First-principles data

At the r²SCAN+U level, RhVOF4 (space group P-1) shows a net magnetic moment μ of 0.00 μ_B/atom.
According to r²SCAN, AgInS2 (space group I41/amd) has a net magnetic moment μ of 0.00 μ_B/atom.